First-principles data

Cs2BaI4 (cesium barium iodide) (space group C2/m, No. 12) by HSE06 -> calculated smallest direct gap 4.583 eV
Cu3Al2GaTe6 (copper aluminum gallium telluride) (space group P31m, No. 157) by PBEsol -> formation energy -0.20 eV/atom
Ti4Nb2CN5 (100) (space group C2/m, No. 12), 4.5 Å thick layer by r2SCAN (remark: doubtful) -> density of states within about 0.2 eV of the Fermi level 0.476 states/eV per atom
TaSn3S2Se6 (space group P2/m, No. 10), sheet, 2-layer slab by HSE06+D3(BJ) -> calculated band gap 0.00 eV
HfRhSi (hafnium rhodium silicide) (space group Pnma, No. 62), (010) slab, 7.8 Å thick layer by HSE06 -> calculated band gap 0.00 eV
Ca-Y-Pt compound CaYPt2 (space group P4/mmm, No. 123), (110) slab, 12.2 Å thick layer by PBEsol -> work function 3.20 eV
In2AlSb3 (indium aluminum antimonide) (space group Cmc2_1, No. 36), germanium substituting for aluminum, on 1 of 4 sublattice sites by PBEsol -> lattice constant a 5.913 Å, lattice constant b 6.115 Å, lattice constant c 17.11 Å, mean distance from the doped site to its 8 nearest neighbours 3.138 Å, change in volume per atom 0.301 %
CeRuSiH (space group P4/nmm) by PET-OMat-S (machine-learned potential) -> volume 15.6 Å³/atom
MnGa2S4 (manganese gallium sulfide) (space group R3m, No. 160) by LDA -> density of states within about 0.2 eV of the Fermi level 0.326 states/eV per atom, spin polarisation near the Fermi level -4.98 %, largest spin moment on one atom 3.946 μB
Pt-Ag compound PtAg3 (space group Pm-3m, No. 221), cadmium substituting for silver, on 1 of 24 sublattice sites by HSE06 -> substitution energy -0.85 eV
MgGa2SnAs4 (space group I-42m), Tl substituting for Ga, 1 in 8 by r2SCAN -> calculated widest gap near the Fermi level 0.629 eV, calculated gap between filled and empty levels 0.629 eV
MnCdAl4O8 (space group F-43m) by PBEsol -> longitudinal speed of sound in a polycrystal 7.840 km/s, transverse speed of sound in a polycrystal 3.938 km/s, elastic Debye temperature 606.3 K